Calculated properties

With PBEsol, we obtain for strontium hexafluorotitanate [Fm-3m] a bulk modulus K of 54 GPa.
Calculations on yttrium scandium indium selenide (YSc2In3Se6) [C2/m] with PBEsol yield a bulk modulus K of 46 GPa.
With HSE06, we obtain for MgSc2In [Pmmm] a bulk modulus K of 62 GPa.
With PET-MAD-S 1.6 (machine-learned potential), we obtain for ordered Ga0.5In0.5Se [R3m] a bulk modulus K of 28 GPa.
With PBEsol, we obtain for strontium calcium gold antimonide (SrCaAuSb) [F-43m] a bulk modulus K of 47 GPa.
Calculations on the Mo-Pd-Al compound MoPd6Al [P4/mmm] with EAM (force field) yield a bulk modulus K of 151 GPa.
With HSE06, we obtain for the W-Mo-Ru compound W2MoRu [Fm-3m] a bulk modulus K of 321 GPa.
Calculations on V4SiTe8 [F-43m] with PBEsol yield a bulk modulus K of 62 GPa.